Computed values

crystal  symmetry  system  method  remark  net spin moment of the cell [μB]  largest spin moment on one atom [μB]
triclinic CuWO4  -  nickel-on-tungsten substitution, 1 in 4  GAM  not the ground state; doubtful: the moment doesn't fit the electron count, so bands are partly filled on this k-mesh  3.842  0.638
In6Ga2PtO8  Fm-3m  Cd substituting for In, 1 in 12  DFT-r2SCAN  -  1  0.066